compound, case, theory, remark, result
rutile TiO2 supercell (8 formula units) with 1 Mg and 1 W substituting for Ti atoms, "lowest arrangement found, stress-free, space group P1", r2SCAN+rVV10, not checked against measurements, Δr_max(O) from the ideal site 0.13 Å
"(Ga, F) co-substituted perovskite BaTiO3 (1 Ga on Ti sites and 1 F on O sites per 8 formula units)", "lowest arrangement found, stress-free, space group Cm", r2SCAN+rVV10, not checked against measurements, Δr_max(O) from the ideal site 0.06 Å; Δr_max(F) from the ideal site 0.04 Å
Ruddlesden-Popper Sr4Ti3O10 with 1 Zr for Ti in 2 formula units, "stress-free, space group C2/m", r2SCAN+rVV10, not checked against measurements, Δr_max(O) from the ideal site 0.41 Å
BaTiO3 perovskite (1 Ca_Ti + 1 O vacancy per 8 f.u.), "lowest arrangement found, stress-free, space group P1", r2SCAN+rVV10, not checked against measurements; a lower form of the perovskite cell exists; functionals give different space groups, Δr_max(O) from the ideal site 0.59 Å
rutile TiO2 with 2 Ga for Ti and 2 Ta for Ti in 8 formula units, "lowest arrangement found, stress-free, space group Cm", r2SCAN+rVV10, not checked against measurements, Δr_max(O) from the ideal site 0.03 Å
perovskite SrTiO3 with 3 Ba for Sr in 4 formula units, "lowest arrangement found, (001) film at +3% biaxial strain, space group Pmm2", r2SCAN+rVV10, not checked against measurements; for one orientation of the dopants, Δr_max(O) from the ideal site 0.08 Å
Ruddlesden-Popper Sr3Ti2O7 supercell (2 f.u.) in which Pb replaces 2 of the Sr atoms, "lowest arrangement found, stress-free, space group P-1", r2SCAN+rVV10, not checked against measurements, Δr_max(O) from the ideal site 0.35 Å
anatase TiO2 co-doped with 2 Sc and 1 Mo on Ti sites per 8 formula units, "lowest arrangement found, stress-free, space group Cm", r2SCAN+rVV10, not checked against measurements, Δr_max(O) from the ideal site 0.16 Å